Simulation summary

Compound & Case & Functional & Remark & Result \\
\hline
gas-phase reaction HfEt(OMe)3 → Hf(OMe)3 + Et & - & PBE0-D3(BJ) & not checked against measurements & bond dissociation enthalpy, ΔH_298 284.7 kJ/mol; entropy of reaction at 298 K and 1 bar 211 J/(mol K) \\
gas-phase reaction AlMe3(CO) → AlMe3 + CO & - & ωB97M-V//PBE0-D3(BJ) & this method missed its lab check & bond dissociation enthalpy, ΔH_298 25.8 kJ/mol; reaction Gibbs free energy at 298 K and 1 bar -16 kJ/mol; reaction Gibbs free energy at 500 K and 1 bar -45 kJ/mol; reaction Gibbs free energy at 700 K and 1 bar -73 kJ/mol \\
the gas-phase reaction ScCp2(OMe) → ScCp2 + OMe & - & ωB97M(2)//PBE0-D3(BJ) & not checked against measurements & bond dissociation enthalpy, ΔH_298 448.9 kJ/mol \\
gas-phase reaction GaBr3(OMe2) → GaBr3 + Me2O & - & ωB97M(2)//PBE0-D3(BJ) & this method missed its lab check & bond dissociation enthalpy, ΔH_298 97.1 kJ/mol \\
gas-phase reaction InCl2(NiPr2) → InCl2 + NiPr2 & - & PBE0-D3(BJ) & not checked against measurements & bond dissociation enthalpy, ΔH_298 220.1 kJ/mol; entropy of reaction at 298 K and 1 bar 189 J/(mol K) \\
the gas-phase reaction MoO2Cl2 → MoO2Cl + Cl & - & r2SCAN-D4//PBE0-D3(BJ) & - & bond dissociation enthalpy, ΔH_298 428.6 kJ/mol \\
gas-phase reaction WI6 → WI5 + I & - & ωB97M-V//PBE0-D3(BJ) & unsure, as CCSD(T) disagrees & bond dissociation enthalpy, ΔH_298 0.1 kJ/mol; reaction Gibbs free energy at 298 K and 1 bar -47 kJ/mol; reaction Gibbs free energy at 500 K and 1 bar -80 kJ/mol; reaction Gibbs free energy at 700 K and 1 bar -114 kJ/mol \\
gas-phase reaction ScI2 → ScI + I & - & ωB97M-V//PBE0-D3(BJ) & not checked against measurements; spin-contaminated; a ground state's spin is unsure & bond dissociation enthalpy, ΔH_298 344.6 kJ/mol; reaction Gibbs free energy at 298 K and 1 bar 315 kJ/mol; reaction Gibbs free energy at 500 K and 1 bar 294 kJ/mol; reaction Gibbs free energy at 700 K and 1 bar 272 kJ/mol \\
gas-phase reaction GaMe2(OtBu) → GaMe(OtBu) + Me & - & CCSD(T)//PBE0-D3(BJ) & not checked against measurements & bond dissociation enthalpy, ΔH_298 313.9 kJ/mol \\
gas-phase reaction InH2Me → InH2 + Me & - & r2SCAN-D4//PBE0-D3(BJ) & not checked against measurements & bond dissociation enthalpy, ΔH_298 244.0 kJ/mol \\
gas-phase reaction WOCl4 → WOCl3 + Cl & - & PBE0-D3(BJ) & - & bond dissociation enthalpy, ΔH_298 286.5 kJ/mol; entropy of reaction at 298 K and 1 bar 162 J/(mol K) \\
gas-phase reaction Rh(thd)(CO)2 → Rh(thd)(CO) + CO & thd: 2,2,6,6-tetramethyl-3,5-heptanedionato & r2SCAN-D4//PBE0-D3(BJ) & not checked against measurements & bond dissociation enthalpy, ΔH_298 241.3 kJ/mol \\
gas-phase reaction TiMeCl3 → TiMeCl2 + Cl & - & CCSD(T)//PBE0-D3(BJ) & - & bond dissociation enthalpy, ΔH_298 413.5 kJ/mol \\
the gas-phase reaction Zn(NH2)(NMe2) → Zn(NH2) + NMe2 & - & PBE0-D3(BJ) & not checked against measurements & bond dissociation enthalpy, ΔH_298 273.5 kJ/mol; entropy of reaction at 298 K and 1 bar 170 J/(mol K) \\
gas-phase reaction W(NtBu)2(OiPr)2 → W(NtBu)2(OiPr) + OiPr & - & ωB97M-V//PBE0-D3(BJ) & not checked against measurements & bond dissociation enthalpy, ΔH_298 423.9 kJ/mol; reaction Gibbs free energy at 298 K and 1 bar 359 kJ/mol; reaction Gibbs free energy at 500 K and 1 bar 313 kJ/mol; reaction Gibbs free energy at 700 K and 1 bar 267 kJ/mol \\
gas-phase reaction ZnEt2(NHMe2) → ZnEt2 + HNMe2 & - & CCSD(T)//PBE0-D3(BJ) & not checked against measurements & bond dissociation enthalpy, ΔH_298 49.5 kJ/mol \\
gas-phase reaction BiMe2(hmds) → BiMe2 + hmds & hmds: bis(trimethylsilyl)amido & ωB97M-V//PBE0-D3(BJ) & not checked against measurements & bond dissociation enthalpy, ΔH_298 251.7 kJ/mol; reaction Gibbs free energy at 298 K and 1 bar 187 kJ/mol; reaction Gibbs free energy at 500 K and 1 bar 143 kJ/mol; reaction Gibbs free energy at 700 K and 1 bar 100 kJ/mol \\
the gas-phase reaction Zn(iPr-amd)2 → Zn(iPr-amd) + iPr-amd & iPr-amd: N,N'-diisopropylacetamidinato & ωB97M(2)//PBE0-D3(BJ) & not checked against measurements & bond dissociation enthalpy, ΔH_298 384.4 kJ/mol \\
the gas-phase reaction GeMeCl3 → GeCl3 + Me & - & ωB97M-V//PBE0-D3(BJ) & - & bond dissociation enthalpy, ΔH_298 328.4 kJ/mol; reaction Gibbs free energy at 298 K and 1 bar 280 kJ/mol; reaction Gibbs free energy at 500 K and 1 bar 247 kJ/mol; reaction Gibbs free energy at 700 K and 1 bar 214 kJ/mol \\
gas-phase reaction Hf(NHtBu)(NMe2)3 → Hf(NMe2)3 + NHtBu & - & PBE0-D3(BJ) & not checked against measurements & bond dissociation enthalpy, ΔH_298 407.7 kJ/mol; entropy of reaction at 298 K and 1 bar 193 J/(mol K) \\
the gas-phase reaction Mo(NMe2)5 → Mo(NMe2)4 + NMe2 & - & ωB97M-V//PBE0-D3(BJ) & not checked against measurements & bond dissociation enthalpy, ΔH_298 108.4 kJ/mol; reaction Gibbs free energy at 298 K and 1 bar 49 kJ/mol; reaction Gibbs free energy at 500 K and 1 bar 11 kJ/mol; reaction Gibbs free energy at 700 K and 1 bar -26 kJ/mol \\
the gas-phase reaction MoCl4(NCMe)2 → MoCl3(NCMe)2 + Cl & NCMe: acetonitrile & r2SCAN-D4//PBE0-D3(BJ) & a ground state's spin is unsure & bond dissociation enthalpy, ΔH_298 300.6 kJ/mol \\
gas-phase reaction Ti(OMe)4(AsH3) → Ti(OMe)4 + AsH3 & - & r2SCAN-D4//PBE0-D3(BJ) & not checked against measurements; a ligand is only loosely held & bond dissociation enthalpy, ΔH_298 9.7 kJ/mol \\
gas-phase reaction Be(OMe)2 → Be(OMe) + OMe & - & ωB97M-V//PBE0-D3(BJ) & not checked against measurements & bond dissociation enthalpy, ΔH_298 510.1 kJ/mol; reaction Gibbs free energy at 298 K and 1 bar 473 kJ/mol; reaction Gibbs free energy at 500 K and 1 bar 444 kJ/mol; reaction Gibbs free energy at 700 K and 1 bar 415 kJ/mol \\